Task: estimate the DFT-r2SCAN result for Rb2Tl2ZnF6 (C2/m, monoclinic).
Answer: electron effective mass m* along a direction tilted 2° from the reciprocal axis a* 0.68 m0, electron m* (∥ b) 0.76 m0 and me* (2° from [001]) 1.6 m0

Q: What does r²SCAN+rVV10 give for C12H12CoN8O2 (P21/c, monoclinic)?
A: The electron effective mass in a direction tilted 6 degrees from the perpendicular to the ab plane is 6.7 m0, the electron m* (∥ b) is 20 m0 and the electron effective mass at 6° from the a axis is 28 m0.

Task: estimate the r²SCAN+rVV10 result for InSe3 (P1).
Answer: electron effective mass along a direction 13° from [10−1] 0.29 m0, electron effective mass along a direction 22° from [111] 0.49 m0 and electron effective mass along a direction 21° from [01−1] 0.61 m0

Q: What does DFT-r2SCAN give for Cs2SiH5F (I4mm, tetragonal)?
A: The me* in the ab plane is 0.55 m0 and the electron effective mass along the c axis is 0.61 m0.

Q: What does r²SCAN+rVV10 give for C17H13NO (P-1)?
A: The effective mass of electrons at an angle of 10° to the crystallographic b axis is 2.1 m0, the electron effective mass at 10° from the a axis is 4.6 m0 and the electron effective mass in a direction tilted 5 degrees from the perpendicular to the ab plane is 18 m0.

Q: What does DFT-r2SCAN give for SrCu2O3 (Cmmm, orthorhombic)?
A: The electron m* (∥ b) is 1.8 m0, the me*[100] is 2.6 m0 and the electron effective mass along the c axis is 27 m0.

Q: What does DFT-r2SCAN give for AgCrSnSe4 (Imma, orthorhombic)?
A: The electron effective mass along the c axis is 0.14 m0, the me*[100] is 0.18 m0 and the electron m* (∥ b) is 0.37 m0.

Task: estimate the DFT-r2SCAN result for NaTlMgF6 (P42nm, tetragonal).
Answer: me* in the ab plane 0.76 m0 and electron effective mass along the c axis 0.74 m0

Q: What does r²SCAN+rVV10 give for Rb2HgBrCl3 (Immm, orthorhombic)?
A: The electron m* (∥ b) is 0.44 m0, the me*[100] is 0.49 m0 and the electron effective mass along the c axis is 1.4 m0.

Q: What does DFT-r2SCAN give for NaLiHfO3 (C2/c, monoclinic)?
A: The electron effective mass along a direction 8° from [101] is 0.57 m0, the electron m* (∥ b) is 0.76 m0 and the electron effective mass along a direction 5° from [10−1] is 2.2 m0.

Task: estimate the DFT-r2SCAN result for La5Si3N9 (Cmce, orthorhombic).
Answer: electron m* (∥ b) 0.97 m0, electron effective mass along the c axis 2.5 m0 and me*[100] 5.2 m0

Task: estimate the DFT-r2SCAN result for CsAgCdF6 (Imma, orthorhombic).
Answer: electron effective mass along the c axis 1.1 m0, me*[100] 1.5 m0 and electron m* (∥ b) 7.8 m0

Task: estimate the DFT-r2SCAN result for MgO (Ibam, orthorhombic).
Answer: me*[100] 0.38 m0, electron m* (∥ b) 0.41 m0 and electron effective mass along the c axis 0.46 m0

Q: What does r²SCAN+rVV10 give for CdOsBr6 (C2/m, monoclinic)?
A: The effective mass of electrons in the [101] direction is 3.0 m0, the effective mass of electrons in the [10−1] direction is 7.2 m0 and the electron m* (∥ b) is 15 m0.

Q: What does r²SCAN+U give for MgNiF5 (C2/c)?
A: The electron m* (∥ b) is 1.8 m0, the electron effective mass at 3° from the a axis is 4.1 m0 and the electron effective mass in a direction tilted 3 degrees from the perpendicular to the ab plane is 25 m0.

Task: estimate the DFT-r2SCAN result for KNaCdO2 (C2/c).
Answer: electron effective mass m* along a direction tilted 18° from the reciprocal axis a* 0.36 m0, electron m* (∥ b) 0.37 m0 and me* (18° from [001]) 0.40 m0

Q: What does r²SCAN+U give for ZnMnSi4O10 (P4/ncc)?
A: The me* in the ab plane is 0.57 m0 and the electron effective mass along the c axis is 0.53 m0.

Q: What does DFT-r2SCAN give for Sr2CaMoN4 (Pmn21, orthorhombic)?
A: The me*[100] is 1.5 m0, the electron effective mass along the c axis is 2.7 m0 and the electron m* (∥ b) is 3.2 m0.

Task: estimate the DFT-r2SCAN result for Sr3P2O2S6 (P-3m1, trigonal).
Answer: me* in the ab plane 0.42 m0 and electron effective mass along the c axis 1.2 m0

Task: estimate the r²SCAN+rVV10 result for Ca2BiF (P21/c, monoclinic).
Answer: electron m* (∥ b) 0.33 m0, electron effective mass along the c axis 0.36 m0 and conduction-band effective mass along the bc-plane normal 4.3 m0

Task: estimate the DFT-r2SCAN result for SmRhO3 (Pnma, orthorhombic).
Answer: me*[100] 1.7 m0 and electron effective mass along the c axis 1.8 m0

Task: estimate the r²SCAN+U+rVV10 result for Cs2MnCl4F2 (I4/mmm, tetragonal).
Answer: me* in the ab plane 3.3 m0

Q: What does DFT-r2SCAN give for La3NiSiS7 (P1)?
A: The me* (2° from [001]) is 7.7 m0 and the electron effective mass along a direction 24° from [11−1] is 48 m0.

Q: What does DFT-r2SCAN give for Na6PtAs2 (R-3m)?
A: The me* in the ab plane is 0.42 m0 and the electron effective mass along the c axis is 1.0 m0.

Q: What does r²SCAN+rVV10 give for Na2Au2UTe4 (C2/m, monoclinic)?
A: The electron m* (∥ b) is 2.2 m0, the electron effective mass at 6° from the a axis is 2.9 m0 and the electron effective mass in a direction tilted 6 degrees from the perpendicular to the ab plane is 14 m0.

Task: estimate the r²SCAN+rVV10 result for C10H9BrN2O3 (P-1, triclinic).
Answer: electron effective mass along a direction 3° from [10−1] 2.8 m0 and electron effective mass at 27° from the a axis 14 m0

Task: estimate the r²SCAN+rVV10 result for RbKSiSe3 (C2/m, monoclinic).
Answer: electron m* (∥ b) 0.65 m0, electron effective mass along a direction 21° from [101] 0.68 m0 and electron effective mass along a direction 2° from [10−1] 2.6 m0

Task: estimate the r²SCAN+rVV10 result for CdGa2I2Br2 (C2/m, monoclinic).
Answer: electron m* (∥ b) 0.46 m0, me* (10° from [001]) 0.72 m0 and electron effective mass m* along a direction tilted 10° from the reciprocal axis a* 1.9 m0

Task: estimate the r²SCAN+U result for VO2 (Pnma).
Answer: me*[100] 0.65 m0, electron effective mass along the c axis 2.8 m0 and electron m* (∥ b) 5.7 m0

Task: estimate the DFT-r2SCAN result for LiH3As2O7 (C2/m, monoclinic).
Answer: electron effective mass m* along a direction tilted 3° from the reciprocal axis a* 0.54 m0, electron m* (∥ b) 0.56 m0 and me* (3° from [001]) 0.59 m0

Task: estimate the DFT-r2SCAN result for LuCoH3 (Cmcm, orthorhombic).
Answer: electron m* (∥ b) 0.45 m0, me*[100] 0.55 m0 and electron effective mass along the c axis 0.88 m0

Task: estimate the DFT-r2SCAN result for Li3NpV2S6 (C2/m, monoclinic).
Answer: electron effective mass m* along a direction tilted 7° from the reciprocal axis a* 18 m0, me* (7° from [001]) 30 m0 and electron m* (∥ b) 36 m0